Calculated properties

r²SCAN predicts that a Zn atom (bonded to 4 O; 3.86 Å from the defect) at interstitial H (charge -1; as a hydroxyl; nearest metals Zn at 2.4 Å, Zn at 2.5 Å, Zn at 2.6 Å, Zn at 2.6 Å and Zn at 2.7 Å) in indium zinc oxide (amorphous, 1 In per 3 Zn) (remark: such values missed their lab check; a learned potential made the glass; it may ionize in a larger cell; metals trap two of the electrons, and in HSE06 such forms are almost never as stable as charge +1) has a ⁶⁷Zn quadrupole coupling constant (C_Q) of 26.3 MHz and an electric field gradient asymmetry parameter of 0.60.
HSE06 on r2SCAN geometries gives a Zn atom (bonded to 3 O; to 4 O without the defect; 1.76 Å from the defect) at an O vacancy (charge 0; the missing O was bonded to 1 In and 3 Zn; nearest metals In at 1.6 Å, Zn at 1.8 Å, Zn at 2.3 Å, Zn at 2.4 Å and Ga at 3.6 Å) in amorphous 1:1:2 indium-gallium-zinc oxide (remark: such values missed their lab check; a learned potential made the glass) a ⁶⁷Zn quadrupole coupling constant (C_Q) of 33.2 MHz.
LAK on r2SCAN geometries predicts that a Zn atom (bonded to 3 O; 3.84 Å from the defect) at interstitial H (charge -1; as H on metal; nearest metals Ga at 1.6 Å, Zn at 2.0 Å, Zn at 2.8 Å, Zn at 2.9 Å and Zn at 3.1 Å) in amorphous Ga-Zn oxide (Ga:Zn = 1:5) (remark: such values missed their lab check; a learned potential made the glass; usually not the lowest form at this charge; includes a lasting rearrangement of the glass) has a ⁶⁷Zn quadrupole coupling constant (C_Q) of 53.3 MHz.
LAK on r2SCAN geometries predicts that a Zn atom (bonded to 5 O at 1.92 to 2.35 Å) in amorphous 3:1:1 indium-gallium-zinc oxide (pristine, quenched model 2) (remark: such values missed their lab check; a learned potential made the glass) has a ⁶⁷Zn quadrupole coupling constant (C_Q) of -25.1 MHz.
r²SCAN predicts that a Zn atom (bonded to 6 O; to 4 O without the defect; 2.52 Å from the defect) at interstitial H (charge -1; as a hydroxyl; nearest metals Ga at 2.3 Å, Zn at 2.5 Å, Ga at 2.6 Å, In at 2.8 Å and In at 2.8 Å) in amorphous In-Ga-Zn oxide (In:Ga:Zn = 3:2:1) (remark: such values missed their lab check; a learned potential made the glass; metals trap two of the electrons, and in HSE06 such forms are almost never as stable as charge +1; includes a lasting rearrangement of the glass) has a ⁶⁷Zn quadrupole coupling constant (C_Q) of -23.1 MHz and an electric field gradient asymmetry parameter of 0.17.
HSE06 on r2SCAN geometries gives a Zn atom (bonded to 4 O at 1.93 to 2.00 Å) in amorphous 3:1:2 indium-gallium-zinc oxide (pristine, quenched model 5) (remark: such values missed their lab check; a learned potential made the glass) a ⁶⁷Zn quadrupole coupling constant (C_Q) of 16.0 MHz.
LAK on r2SCAN geometries gives a Zn atom (bonded to 4 O; 3.36 Å from the defect) at interstitial H (charge -1; as H on metal; nearest metals Zn at 1.7 Å, Ga at 1.7 Å, Zn at 2.7 Å, Ga at 3.2 Å and Ga at 3.2 Å) in amorphous InGaZnO4 (remark: such values missed their lab check; a learned potential made the glass; usually not the lowest form at this charge) a ⁶⁷Zn quadrupole coupling constant (C_Q) of -23.8 MHz.
r²SCAN gives a Zn atom (bonded to 5 O; 3.39 Å from the defect) at interstitial H (charge -1; as a hydroxyl; nearest metals Zn at 2.5 Å, Zn at 2.6 Å, In at 2.7 Å, In at 2.9 Å and Zn at 2.9 Å) in amorphous In-Ga-Zn oxide (In:Ga:Zn = 2:1:3) (remark: such values missed their lab check; a learned potential made the glass; it may ionize in a larger cell; metals trap two of the electrons, and in HSE06 such forms are almost never as stable as charge +1) a ⁶⁷Zn quadrupole coupling constant (C_Q) of -27.5 MHz and an electric field gradient asymmetry parameter of 0.53.
HSE06 on r2SCAN geometries gives a Zn atom (bonded to 4 O; 3.69 Å from the defect) at an O vacancy holding one H (charge +1; as H on metal; the missing O was bonded to 3 Ga; nearest metals Ga at 1.7 Å, Ga at 2.0 Å, Ga at 2.7 Å, Zn at 3.2 Å and Zn at 3.2 Å) in amorphous Ga-Zn oxide (Ga:Zn = 1:1) (remark: such values missed their lab check; a learned potential made the glass) a ⁶⁷Zn quadrupole coupling constant (C_Q) of 15.6 MHz.
HSE06 on r2SCAN geometries gives a Zn atom (bonded to 4 O; to 5 O without the defect; 3.09 Å from the defect) at an O vacancy (charge +2; the missing O was bonded to 1 In, 2 Ga and 1 Zn; nearest metals Ga at 2.1 Å, Ga at 2.2 Å, In at 2.7 Å, Ga at 3.0 Å and Zn at 3.1 Å) in amorphous 2:1:1 indium-gallium-zinc oxide (remark: such values missed their lab check; a learned potential made the glass; includes a lasting rearrangement of the glass) a ⁶⁷Zn quadrupole coupling constant (C_Q) of 27.4 MHz.
LAK on r2SCAN geometries predicts that a Zn atom (bonded to 4 O at 1.97 to 2.07 Å) in amorphous 2:1:2 indium-gallium-zinc oxide (pristine, quenched model 1) (remark: such values missed their lab check; a learned potential made the glass) has a ⁶⁷Zn quadrupole coupling constant (C_Q) of 33.5 MHz.
HSE06 on r2SCAN geometries gives a Zn atom (bonded to 4 O; 3.59 Å from the defect) at interstitial H (charge -1; as H on metal; nearest metals Zn at 1.7 Å, Zn at 1.8 Å, Zn at 2.4 Å, Zn at 2.6 Å and Zn at 2.6 Å) in amorphous In-Ga-Zn oxide (In:Ga:Zn = 1:1:4) (remark: such values missed their lab check; a learned potential made the glass; usually not the lowest form at this charge) a ⁶⁷Zn quadrupole coupling constant (C_Q) of 17.1 MHz.